Computed values

| formula | space group | case | functional | remark | result |
|---|---|---|---|---|---|
| TiLi$_2$Cl$_6$ | R$\bar{3}$, no. 148 | - | r2SCAN+D3(BJ)-ATM | - | hole conductivity effective mass (directional harmonic mean) 1.484 m_e |
| cubic perovskite strontium ferrate(IV) | Pm$\bar{3}$m, no. 221 | (110)-plane biaxial strain: -1.5% | DFT (r2SCAN) | - | volume per atom 11.0 Å³/atom |
| PtCa$_2$O$_4$ | Cmmm, no. 65 | - | DFT (LDA) | doubtful: it includes the strain energy of another functional's geometry | ΔE$_f$ -2.35 eV per atom |
| AgNiGaAl | P4mm | - | DFT (PBEsol) | - | volume per atom 13.9 Å³/atom |